PbO, two-dimensional crystal by HSE06 → calculated VBM–CBM gap 3.40 eV